Task: estimate the VASP (PBEsol) result for InP containing 1.5×10¹³ Ca atoms/cm³ and strained by +0.6% (remark: the next with an even envelope).
Answer: spacing to the next energy level 19.1 meV

Q: What does r2SCAN give for PrScPt (space group I4/mmm) (species: H2 O2)?
A: The energy released on H₂ uptake is 1.99 eV per molecule, the first-step H₂ uptake by mass is 0.32 %, the energy released on O₂ uptake is 12.29 eV per molecule and the first-step O₂ uptake by mass is 2.9 %.

Q: What does our DFT code (r2SCAN) give for TiC electrode on a HfO₂/SiO₂ bilayer (1.8 nm/0.7 nm) with oxygen, contact and second planes containing respectively 3 nitrogen, 4 hafnium and 2 nitrogen?
A: The gate threshold voltage is -0.698 V, the log10 of the gate leakage current density is 0.389 A/cm², the channel charge density is 23.3 10¹²/cm² and the effective work function of the gate electrode (Φm,eff) is 3.51 eV.

Task: estimate the r2SCAN result for TiS (space group P-6m2).
Answer: enthalpy of formation -1.7 eV per atom
As measured, TiS (P63/mmc) has a formation enthalpy of -65 kcal/mol (298 K).

Q: What does PBE give for CsPt2P2 (space group I4/mmm)?
A: The ρ is 7.70 g cm⁻³, the E_hull (compound itself excluded from the hull) is 21 meV per atom, the atomisation energy per atom is 4.26 eV per atom and the total DOS at the Fermi energy is 0.43 per eV per atom.

Q: What does r2SCAN give for Ti5Sb3 (space group I4/mcm)?
A: The calculated E_gap is 0.0 eV.

Task: estimate the HSE (25% exact exchange in Si, 33% in Ge) defect energies with mass action result for Ge:Ga (N_Ga = 10^19.8 cm⁻³, T_growth = 820 °C).
Answer: log10 hole carrier concentration (cm-3) 19.80, log₁₀ solid solubility (cm⁻³) 20.66 and solute supersaturation Δμ -0.548 eV

Task: estimate the r2SCAN result for the ZrNb (110) surface (space group Pm3̄m).
Answer: E_surf 1.7 J/m^2

Task: estimate the r2SCAN result for Hf(SeO3)2 (space group Pa-3).
Answer: net magnetic moment μ 0.0 Bohr magnetons per atom

Q: What does r2SCAN give for LaRhCuSn₂ (space group P4/nmm)?
A: The cell volume per atom is 22 Å^3/atom.

Q: What does our DFT code (PBEsol) give for Si: silicon with 3 As added and 4 Si removed, in charge state +1, structure 3c6045?
A: The ΔE vs. initial structure is -0.68 eV.

Task: estimate the r2SCAN result for Er₂Ni₂Ga (space group Immm).
Answer: cell volume per atom 18 Å^3/atom

Task: estimate the DFT code (PBE-D4) result for SiO₂ (ATS topology) at T = 380 K and p = 8 bar (Cl2 alone).
Answer: isosteric heat of adsorption 31.9 kJ mol⁻¹, barrier to molecular transport through the crystal 2.28 RT and log10 of the zero-pressure isotherm slope (Henry constant) in mmol/(g bar) 0.852

Q: What does r2SCAN give for Sr2Y2RhPd3 (space group Pmm2)?
A: The enthalpy of formation is -0.7 eV per atom.

Task: estimate the PBE result for the (100) surface of C15 CaAl2 (space group Fd-3m).
Answer: E_surf 1.0 J/m^2

Q: What does r2SCAN give for CaPdH (space group Cmcm)?
A: The net magnetic moment μ is 0.0 Bohr magnetons per atom.

Q: What does r2SCAN give for the WNiP (210) surface (space group Pnma) (no spin)?
A: The E_surf is 1.4 J/m^2.

Q: What does r2SCAN give for Y₂Ru₂Al (space group Cmmm)?
A: The cell volume per atom is 21 Å^3/atom.

Q: What does VASP (PBE) give for the negatively charged NV center in cubic SiC with a side Ge atom, a back Sn atom and strain components of −1%, +2% and −2%?
A: The D is 1508 MHz, the contact hyperfine parameter a for ¹³C on site C1 is 84.0 MHz and the anisotropic hyperfine constant b of ¹³C at C1 is 21.5 MHz.

Q: What does PBE give for the NbRh₃ (101̄0) surface (space group P6₃/mmc)?
A: The E_surf is 2.3 J/m^2.

Task: estimate the HSE06 result for ScPS4 (space group P-1).
Answer: calculated E_gap 2.7 eV

Task: estimate the r2SCAN result for BaAlBO₄ (space group P6₃).
Answer: cell volume per atom 13 Å^3/atom

Q: What does r2SCAN+rVV10 give for NbOCl₂F (space group Cmc2₁)?
A: The net magnetic moment μ is 0.0 Bohr magnetons per atom.

Q: What does r2SCAN give for BaPaRhIr (space group P2₁/m)?
A: The cell volume per atom is 25 Å^3/atom.